Simulation summary

We ran PBEsol on LaAu3Ge in Cm and found that its frequency of the lowest Γ-point optical mode (negative values denote imaginary frequencies) is 38.74 cm⁻¹.
We ran PBEsol on Sc2Ti2Sn2O in I4/mmm and found that its frequency of the lowest Γ-point optical mode (negative values denote imaginary frequencies) is 83.64 cm⁻¹.
We ran SevenNet-l3i5 (machine-learned potential) on monoclinic Ni<sub>5</sub>Pt<sub>4</sub> in No. 12 and found that its frequency of the lowest Γ-point optical mode (negative values denote imaginary frequencies) is 64.40 cm⁻¹.
We ran PBEsol on orthorhombic GaSrP in No. 62 and found that its frequency of the lowest Γ-point optical mode (negative values denote imaginary frequencies) is 66.30 cm⁻¹.
When tetragonal NiRu<sub>3</sub>Y<sub>4</sub> in No. 139 is calculated with PET-OMat-S (machine-learned potential), the frequency of the lowest Γ-point optical mode (negative values denote imaginary frequencies) is 90.49 cm⁻¹.
When Ag2RuBr6 in R-3 is calculated with BEEF-vdW, the frequency of the lowest Γ-point optical mode (negative values denote imaginary frequencies) is 24.01 cm⁻¹.
When triclinic GaCsCl<sub>3</sub> in No. 2 is calculated with SevenNet-l3i5 (machine-learned potential), the frequency of the lowest Γ-point optical mode (negative values denote imaginary frequencies) is 26.65 cm⁻¹.
When orthorhombic Cr<sub>2</sub>MnTeO<sub>8</sub> in No. 65 is calculated with PBEsol (remark: not the ground state), the frequency of the lowest Γ-point optical mode (negative values denote imaginary frequencies) is 92.00 cm⁻¹.